DFT results

Within transition-state theory on r²SCAN+rVV10, the reaction HfCl4 → HfCl4* (between the inhibitors) at a full inhibitor layer of aniline (bound by aniline → aniline*; 3.3 per nm²), less one molecule per cell, on a-HfO2 with 6.7 F/nm² (1.19 nm² cell, gas at 10 Pa) (remark: not checked against measurements; a lower path may exist; from a constrained structure, not a true saddle; one patch of a glass that a learned potential made; the product can fall back, so it assumes a further step that takes 1 s; the slab has a lower form; the top may be a constrained point on the way into the layer; with estimated vibrations) is found to have a log10 of the site-normalized net reaction rate in s⁻¹ at 150 °C, with competing channels neglected of 4.0, a log10 of the site-normalized net reaction rate in s⁻¹ at 250 °C, with competing channels neglected of 3.7 and a log10 of the site-normalized net reaction rate in s⁻¹ at 350 °C, with competing channels neglected of 1.2.